DFT results

Calculations on a (001) slab of FeCoAl2 intermetallic (space group I4/mmm, tetragonal) (outermost layer 2 Al, subsurface FeCo and, on the other side, outermost layer FeCo, subsurface 2 Al) with r2SCAN meta-GGA yield a mean E_surf of 2.57 J m⁻² and a mean tensile surface stress averaged over in-plane directions of 0.3 N/m.
With HSE06 hybrid DFT, we obtain for Zn on Al's site next to a vacancy of Al in alpha-Al2O3 (space group R-3c) (remark: Zn_Al–v_Al can rearrange into a lower defect) a total magnetic moment in charge state -2 of 2 μB and a total magnetic moment in charge state -3 of 1 μB.